Simulation summary

At the PBE level, Pd2Se2TeS (space group P21) (remark: doubtful: it includes the strain energy of another functional's geometry) shows a ΔE_mix vs. Pca21 PdSeS and Pca21 PdSeTe of 11.59 meV atom⁻¹.